DFT results

crystal; case; method; shortest nonbonded N···Cl distance between adsorbate N and surface Cl [angstrom]
HNEtMe adsorbed on Si(100)-(2×1), with one Cl on each dimer atom; coverage 0.85 per nm², intact; r2SCAN+rVV10; 3.23